According to PBE0, α-CsCl (Pm-3m) has an electronic permittivity of 2.63, a lowest optical vibration at Γ of 81 cm⁻¹ and a highest vibration at Γ, with the longitudinal shift of 150 cm⁻¹. When it is measured, the electronic permittivity is 2.67. According to r2SCANh, BaNb2O6 (Pmma) has an electronic permittivity of 4.93, a lowest optical vibration at Γ of -216 cm⁻¹ and a highest vibration at Γ, with the longitudinal shift of 911 cm⁻¹.